Simulation summary

cubic rocksalt (B1) ZnO doped with cerium on 4.17% of the cation sites, charge-balanced by vacancies on 4.17% of the cation sites, unstressed, disorder represented by a single Zn44Ce2O48 quasirandom cell / PBEsol (remark: the same calculation in r2SCAN+rVV10 missed its lab check) / energy above the wurtzite phase 179.7 meV per formula unit
HfZrO4 in Pc, Ge on Hf's site, net spin 0 μB at charge 0 and 1 μB at charge -1 / r2SCAN + one-dimensional multiphonon theory with HSE06 coupling (remark: one charge is never the lowest (negative U); one vibration describes it poorly; the host also self-traps holes; other routes probably dominate; such values missed their lab check badly, and real capture can be far faster) / hole capture cross section by direct multiphonon emission at 300 K for the defect in charge state -1 1.3e-22 cm²
Ir(111), with a quarter layer of O in fcc hollows (2×2), C atom (in CO; bonded to O, and to O of the surface) of reacted Cr(CO)6 (split into C4CrO4 (on Ir), CO2 (with O from the slab, with no bond to the surface) and CO (on Ir)), coverage 0.98 per nm² / PBEsol ΔSCF on r2SCAN+rVV10 geometries (remark: not checked against measurements; other products may be lower) / C 1s CLS with the bare substrate's work function added, vs. gaseous Cr(CO)6 (C site bonded to O and Cr) 0.97 eV
amorphous indium-gallium oxide (1:5 In:Ga), O atom (neighbours Ga at 1.90 Å (which has 4 O), Ga at 1.93 Å (4 O), Ga at 1.98 Å (4 O); 3.88 Å from the defect) at an O vacancy (charge +2; the missing O was bonded to 3 Ga; nearest metals Ga at 2.0 Å, Ga at 2.1 Å, Ga at 2.5 Å, In at 3.0 Å and Ga at 3.3 Å), broadened by 1 eV, energy scale aligned to the experimental peak of ZnO / r2SCAN with a full core hole (remark: such values missed their lab check; a learned potential made the glass) / X-ray absorption onset E_onset at the O K edge (0.25 Mb criterion) 532.94 eV / intensity-weighted mean energy of the O K-edge absorption (528–548 eV) 538.54 eV / photon energy of the 1st of 3 absorption maxima at the oxygen K edge 534.4 eV / O K-edge XAS peak position (peak 2 of 3) 536.4 eV / O K-edge absorption peak energy (3rd of 3 peaks) 538.7 eV
monoclinic HfO2, hafnium-site strontium neighboring hafnium-site tungsten, charge -2, spin 1, about C1 symmetry, nucleus: Hf with 7 O at 2.04 to 2.24 Å, 3.39 Å from the atom with the most spin / DD-PBE0 on HSE06 geometries / Voronoi spin population of the atom 0.006 electrons
3-atom manganese cluster on the (0001) surface of titanium, lowest-energy structure found, unreacted with the surface / r2SCAN+rVV10 (remark: this method missed its lab check; rests on an intact structure that is metastable against reacting with the surface; the slab's magnetism may be an artefact; its magnetic state differs between methods) / average adatom–adatom binding energy per atom of the cluster, isolated-adatom reference (positive = attractive) 0.13 eV / reaction energy for cluster(N) → cluster(N−1) + isolated adatom, all adsorbed 0.24 eV / Eb/n relative to isolated gas-phase atoms (positive = bound) 3.21 eV
β-Si3N4(0001) functionalized with NH2 at 6.0/nm² and NH at 6.0/nm², band of the bend of NH bonded to two Si (the 3rd highest in wavenumber of 3 such; one mode per cell) at the reacting site after the step N-H* + Si(nPr)Cl3 → N-Si(nPr)Cl2* + HCl, 1.5 nm² supercell / rev-vdW-DF2 (remark: such values missed their lab check in r2SCAN+rVV10; the product may have lower forms) / harmonic vibrational frequency 937 1/cm
t-Hf0.5Zr0.5O2:Y (P42/nmc) with 12.5% Y on the cation sublattice and 3.12% charge-compensating V_O on the O sublattice, polar-phase (111) in-plane lattice, ε∥ = +2%, this phase in its lowest-energy epitaxial orientation, single quasirandom Hf14Zr14Y4O62 supercell / PBEsol (remark: the same calculation in r2SCAN+rVV10 missed its lab check; the polar phase is strongly distorted; the tetragonal cell is distorted, and is tetragonal only on average) / relative energy with respect to the ferroelectric Pca2_1 film -24.4 meV per formula unit
α-cristobalite SiO2(101) with a single-silanol density of 4.9 nm⁻², reaction O-AlEt2* + N2O → O-AlEt(OEt)* + N2 (oxidant's insertion; following O-H* + AlEt3 → O-AlEt2* + C2H6; the grafted Al is bonded to one O and one OH of the surface), 1.63 nm² surface cell / transition-state theory on rev-vdW-DF2//r2SCAN+rVV10 (remark: not checked against measurements) / log_10 r for barrier crossing from the gas phase (r in s⁻¹ per unoccupied site, p = 1 Torr, T = 100 °C) -12.4 / log_10 r for barrier crossing from the gas phase (r in s⁻¹ per unoccupied site, p = 1 Torr, T = 200 °C) -9.3 / log_10 r for barrier crossing from the gas phase (r in s⁻¹ per unoccupied site, p = 1 Torr, T = 300 °C) -7.2 / log_10 r for barrier crossing from the gas phase (r in s⁻¹ per unoccupied site, p = 1 Torr, T = 400 °C) -5.7 / log10 surface reaction rate constant (s⁻¹, from the adsorbed state, 100 °C) -5.1 / log10 surface reaction rate constant (s⁻¹, from the adsorbed state, 200 °C) -1.5
the reaction CH3CCHC(CH2)O* → CH2CCHC(CH2)O* + H* on Al-terminated NiAl(100) / RPBE//rev-vdW-DF2 / Ea from the adsorbed reactant 0.69 eV
clean GaP(110) surface, etch step *PH2 + *PH → *P + PH3(g) (PH3 forming from PH2 and a neighbouring PH; once the site has reacted with 3 HBr), 1.25 nm² supercell / RPBE//r2SCAN+rVV10 (remark: not checked against measurements; the initial surface may have a lower form) / activation barrier 1.83 eV
alpha-quartz GeO2 in P3121, vacancy of Ge next to interstitial H, charge -1, C1 symmetry, local vibrational mode: the 3rd highest of 5, mostly of atoms other than the defect's H and O, in a phonon gap / r2SCAN / squared amplitude of the normalised mass-weighted eigenvector on one O atom at a distance of 1.02 Å from the defect H 0.74 / mode KE fraction on one nearby Ge 0.17 / mode KE fraction on one nearby O 0.03
Ru35Mo65 in the amorphous state, quenched from the melt / r2SCAN on PBEsol geometries (remark: not fully relaxed; a learned potential made the glass) / rough relative contribution of ruthenium to the PDOS at the Fermi level 37 % / rough relative contribution of molybdenum to the PDOS at the Fermi level 63 %
fully H-terminated diamond(111), one H per top-layer C, Si atom (in C3H9Si; bonded to 3 C, and to C of the surface) of the adsorbed product of the step C-H* + SiMe3(NMe2) → C-SiMe3* + HNMe2, coverage 1.14 × 10¹⁴ cm⁻² / r2SCAN on r2SCAN+rVV10 geometries (remark: the product may have lower forms) / ground-state QTAIM charge of Si 2.63 e / atoms-in-molecules (AIM) charge on Si with the core vacancy present and its charge counted 1.39 e / number of electrons gained by the adsorbate on core-hole formation from Bader analysis, which overestimates the charge transfer 0.77
Tm-doped polar orthorhombic ZrO2 (Pca2₁) with Tm on 6.25% of cation sites and charge-compensating vacancies on 1.56% of O sites, no applied stress, one quasirandom Zr30Tm2O63 supercell, single-domain homogeneous reversal by way of the T phase (P4_2/nmc) / LDA (remark: not checked against measurements) / ΔEsw (switching barrier) 25.6 meV per formula unit / ΔE between final and initial polarization states, E_final − E_initial, with dopants kept on their original sites 9.9 meV per formula unit / switched charge density along c divided by two (Ps) 50.8 μC cm⁻²
F-terminated Ge(100)-(2×1) (one F per dimer atom), etch step (*Ge)2(*GeF)GeF + F2(g) → (*Ge)(*GeF)GeF2 + *GeF (F2 breaking the Ge-Ge back bond), 1.28 nm² supercell / r2SCAN+rVV10 / ΔZPE for reactant adsorption 0.03 eV / zero-point energy correction to the reaction energy relative to the separated reactants 0.05 eV